Simulation summary

When LaCoO3 in R-3c (wavelength: 193) is calculated with HSE, the index of refraction at λ = 193 nm (HSE06) is 2.47 and the optical birefringence at a wavelength of 193 nm based on the HSE06 electronic structure is 0.055.
When Bi5GaF6 in R32, #155 (wavelength: 193) is calculated with HSE, the index of refraction at λ = 193 nm (HSE06) is 1.13 and the optical birefringence at a wavelength of 193 nm based on the HSE06 electronic structure is 0.099.
When thorium oxide sulfide in P4/nmm, #129 (wavelength: 193) is calculated with HSE, the index of refraction at λ = 193 nm (HSE06) is 2.81 and the optical birefringence at a wavelength of 193 nm based on the HSE06 electronic structure is 0.347.
We ran HSE on PbMnSBr2 in Cmcm (wavelength: 193) and found that its index of refraction at λ = 193 nm (HSE06) is 2.05 and its optical birefringence at a wavelength of 193 nm based on the HSE06 electronic structure is 0.235.